Computed values

Task: estimate the LDA (VASP, on a learned potential's structure, mesh ang: 45) result for a Σ9(114) grain boundary in Mo, second form, with its roomy atom taken out and its tight atom taken out.
Answer: energy of segregation per defect -3.00 eV and grain boundary energy per unit area 2.182 J/m^2

Q: What does HSE06 (our DFT code) give for O2 on W(110), with oxygen at 1/4 ML?
A: The dissociation barrier of O2 is 0.02 eV, the dissociative adsorption energy of O2 is -8.04 eV and the surface work function φ prior to O2 adsorption is 4.87 eV.

Q: What does r2SCAN (our DFT code, on VASP's structure, k points: 4) give for B_Si at the a-Ti0.50(Si,Ge)0.50/Si0.5Ge0.5 contact (sample 13, plane 2, site 1, neighbours: 1 Ge, 3 Si)?
A: The E_seg relative to the bulk is -0.21 eV and the electron SBH shift is 0.180 eV.

Q: What does HSE06 hybrid DFT give for oxygen migration via Si⁰–Si¹⁺–O in Si(111)/SiO2 interface model E (entry 21: d(Si–Si) = 2.38 Å, ∠Si–O–Si = 127°) at a strain of -1.5%?
A: The formation energy with respect to the atom in crystalline silicon is -0.84 eV, the reaction energy ΔE for the diffusion step is 5.16 eV and the hopping barrier is 5.16 eV.